{"compound": "single Cu adatom on Mo(110) with Pt in a quarter of its top layer", "method": "r2SCAN+rVV10", "remark": "the added element's arrangement is assumed", "closest Pt separation at the energetically most favourable adsorption site [Å]": 2.48, "perpendicular height over the clean surface's highest atom, in the most favorable site [Å]": 1.74, "net Bader charge at the lowest-energy adsorption site [e]": -0.13, "unsigned Hirshfeld spin moment of the adatom in its ground-state adsorption site [μ_B]": 0.00}
{"compound": "a single Mo adatom on one layer of pseudomorphic Pt on Ir(111)", "method": "r2SCAN+rVV10", "remark": "functionals disagree on its spin; the added element's arrangement is assumed", "closest Pt separation at the energetically most favourable adsorption site [Å]": 2.59, "perpendicular height over the clean surface's highest atom, in the most favorable site [Å]": 2.09, "net Bader charge at the lowest-energy adsorption site [e]": 0.82, "unsigned Hirshfeld spin moment of the adatom in its ground-state adsorption site [μ_B]": 3.38, "energy in the hcp hollow less that in the fcc hollow [eV]": 0.020}
{"compound": "Ta monomer on Pt(111)", "method": "r2SCAN+rVV10", "remark": "the program warned about an electronic state", "closest Pt separation at the energetically most favourable adsorption site [Å]": 2.36, "perpendicular height over the clean surface's highest atom, in the most favorable site [Å]": 1.66, "net Bader charge at the lowest-energy adsorption site [e]": 1.44, "unsigned Hirshfeld spin moment of the adatom in its ground-state adsorption site [μ_B]": 0.00, "energy in the hcp hollow less that in the fcc hollow [eV]": 0.067}
{"compound": "single Pt adatom on 1 ML pseudomorphic Pt/W(110)", "method": "r2SCAN+rVV10", "remark": "the added element's arrangement is assumed", "closest Pt separation at the energetically most favourable adsorption site [Å]": 2.59, "perpendicular height over the clean surface's highest atom, in the most favorable site [Å]": 1.94, "net Bader charge at the lowest-energy adsorption site [e]": -0.25, "unsigned Hirshfeld spin moment of the adatom in its ground-state adsorption site [μ_B]": 0.00}